[HSE06 (relaxed in HSE06)] H interstitial in amorphous In-W-Zn-O (In:W:Zn = 3:1:2), 17 electron-trapping sites sampled, Fermi level at the CBM (remark: a learned potential made the glass; not checked against measurements; single trapped electrons weren't searched, and may be lower in hybrids): share of sites whose stable charge is +1 = 53 %, share of sites whose stable charge is -1 = 47 %
[hybrid DFT (HSE06)] hydrogen interstitial defect in a-In-La-O, In/La = 5/1, 12 electron-trapping sites sampled, Fermi level at the CBM (remark: a learned potential made the glass; not checked against measurements): share of sites whose stable charge is +1 = 100 %